* hcp Tm (space group P63/mmc): BLYP (remark: 4f moments left out) m_spin(Tm) 0.00 μB; vs experiment: ordered moment = 7 μB (hexagonal, for Tm, neutron diffraction)